Calculated properties

yttrium-doped wurtzite Al0.67Sc0.33N (16.7% of cation sites), (0001) layer biaxially strained by +1%, one Al24Sc16Y8N48 quasirandom cell, no configurational averaging by HSE06 on r2SCAN+rVV10 geometries (remark: this method missed its lab check) -> calculated Eg (counting any defect levels) 3.70 eV